DFT-PBE run on Mo3Si2 (P4/mbm), no spin finished: B0 = 227 GPa
DFT-PBE run on ZrIr3B (#221) finished: B0 = 255 GPa